Computed values

crystal; symmetry; case; method; quadrupole coupling eQVzz/h of ⁶⁷Zn [MHz]; net spin on the atom (in its Voronoi cell) [electrons]
wurtzite ZnO; P63mc; Pd on Zn's site, charge +2, spin 1, about C3v symmetry, nucleus: Zn with 4 O at 1.92 to 2.06 Å, 3.02 Å from the atom with the most spin, mean of 3 alike; r2SCAN on HSE06 geometries; 28.8; 0.000